Computed values

- zinc blende gallium arsenide, neutral H interstitial (H<sub>i</sub>), 32-atom simulation cell: DFT-HSE06 (remark: doubtful: the k-mesh, or the interpolation on it, may be too coarse) total spin magnetic moment of the cell 0.247 μ_B, maximum atom-resolved spin moment 0.061 μ_B
- GaAlB2N4 (space group Amm2), neutral N vacancy (next to 2 B), 32-atom cell: r²SCAN+rVV10 total spin magnetic moment of the cell 1 μ_B, maximum atom-resolved spin moment 0.171 μ_B
- Al3InN4 (space group P-43m), neutral In vacancy, 32-atom cell: SCAN total spin magnetic moment of the cell 3 μ_B, maximum atom-resolved spin moment 0.488 μ_B
- rhombohedral GaAl<sub>6</sub>N<sub>7</sub> (space group No. 160), Hg at the Al position (HgAl) (site 4 of 6), doped with 5.56% mercury: DFT (LDA) (remark: doubtful: the moment doesn't fit the electron count, so bands are partly filled on this k-mesh) total spin magnetic moment of the cell 0.797 μ_B, maximum atom-resolved spin moment 0.181 μ_B
- trigonal InGa<sub>3</sub>Se<sub>4</sub> (space group No. 156), neutral Ga-on-Se antisite defect (GaSe) (site 3 of 4), 32-atom simulation cell: optB88-vdW (remark: doubtful: the moment doesn't fit the electron count, so bands are partly filled on this k-mesh) total spin magnetic moment of the cell 0.779 μ_B, maximum atom-resolved spin moment 0.146 μ_B
- trigonal In<sub>4</sub>Se<sub>3</sub>S (space group No. 156), neutral Se-on-In antisite defect (SeIn) (site 3 of 4), 32-atom simulation cell: PBE+D3(BJ) (remark: doubtful: the moment doesn't fit the electron count, so bands are partly filled on this k-mesh) total spin magnetic moment of the cell 0.778 μ_B, maximum atom-resolved spin moment 0.178 μ_B
- trigonal Mo<sub>2</sub>SeTe<sub>3</sub> (space group No. 156), neutral vacant Te site (VTe) (site 3 of 3), 24-atom simulation cell: AM05 total spin magnetic moment of the cell 0.012 μ_B, maximum atom-resolved spin moment 0.004 μ_B
- rhombohedral Ge<sub>3</sub>Si<sub>3</sub>N<sub>8</sub> (space group No. 166), neutral vacant Ge site (VGe) (4-fold site), 28-atom simulation cell: PBE+D3(BJ) (remark: doubtful) total spin magnetic moment of the cell 0.105 μ_B, maximum atom-resolved spin moment 0.024 μ_B
- tetragonal magnesium chromite (space group No. 141), Zn at the Mg position (ZnMg), 1 out of 4: PBEsol+U total spin magnetic moment of the cell 0.000 μ_B, maximum atom-resolved spin moment 2.752 μ_B
- trigonal InAlP<sub>2</sub> (space group No. 156), neutral vacant Al site (VAl), 36-atom simulation cell: DFT-r2SCAN (remark: doubtful: the moment doesn't fit the electron count, so bands are partly filled on this k-mesh) total spin magnetic moment of the cell 1.487 μ_B, maximum atom-resolved spin moment 0.170 μ_B
- monoclinic Mg<sub>2</sub>Zn<sub>3</sub>O<sub>5</sub> (space group No. 12), N at the O position (NO) (site 1 of 3), 1 out of 15: DFT-PBE total spin magnetic moment of the cell 1 μ_B, maximum atom-resolved spin moment 0.256 μ_B
- double perovskite strontium magnesium tungstate (space group No. 87), neutral W-on-Mg antisite defect (WMg), 40-atom simulation cell: DFT-r2SCAN (remark: doubtful) total spin magnetic moment of the cell 2 μ_B, maximum atom-resolved spin moment 0.680 μ_B
- tetragonal AlBN<sub>2</sub> (space group No. 115), neutral vacant B site (VB), 64-atom simulation cell: TPSS total spin magnetic moment of the cell 3 μ_B, maximum atom-resolved spin moment 0.386 μ_B
- tetragonal zirconia (space group No. 137), neutral vacant Zr site (VZr), 24-atom simulation cell: DFT-PBEsol total spin magnetic moment of the cell 4 μ_B, maximum atom-resolved spin moment 0.558 μ_B
- InOBr (space group Pmmn), Cd substituting for In, 1 in 8: PBE+D3 (remark: doubtful: the moment doesn't fit the electron count, so bands are partly filled on this k-mesh) total spin magnetic moment of the cell 0.563 μ_B, maximum atom-resolved spin moment 0.065 μ_B
- rhombohedral KCd<sub>4</sub>P<sub>3</sub> (space group No. 166), Ag at the Cd position (AgCd) (3-fold site), doped with 25% silver and biaxially strained by -3% in the (0001) plane: rSCAN (remark: doubtful) total spin magnetic moment of the cell 0.285 μ_B, maximum atom-resolved spin moment 0.083 μ_B